First-principles data

Cl2F4MoTl2 (C2/m, No. 12) by HSE06 => calculated band gap 2.46 eV
Tl2Sn2S3 (C2/c) by HSE06 => calculated band gap 1.08 eV
HgZn2O3 (Fdd2) by HSE06 => calculated band gap 0.89 eV
GdYO2 (R-3m) by HSE06 => calculated band gap 0.00 eV
Ag2Ga2Te3S (C2) by HSE06 => calculated band gap 1.44 eV
La6FeSn2S14 (P3) by HSE06 => calculated band gap 2.63 eV
Ba2(C2HO4)2(C2O4)·2H2O (P21/c, No. 14) by HSE06 => calculated band gap 4.57 eV
Ca5GeSe6 (C2/m, No. 12) by HSE06 => calculated band gap 2.92 eV
C6H8BKN4 (Cmc21) by HSE06 => calculated band gap 5.76 eV
Cd2Cl9FeRb3 (C2/m, No. 12) by HSE06 => calculated band gap 2.75 eV
CoGaSe3 (Pnma, No. 62) by HSE06 => calculated band gap 1.64 eV
CaMnOS (Pnma, No. 62) by HSE06 => calculated band gap 3.72 eV